Ge (germanium) (Fd-3m) (uniaxial strain εzz, z ⊥ (100), εxx = εyy = εxy = 0) was studied in r2SCAN, where its interatomic distance for the most elongated Ge–Ge neighbor pair under 33% tensile strain equals 2.757 Å, its interatomic distance for the most elongated Ge–Ge neighbor pair under 36% tensile strain equals 2.787 Å and its interatomic distance for the most elongated Ge–Ge neighbor pair under 39% tensile strain equals 2.816 Å.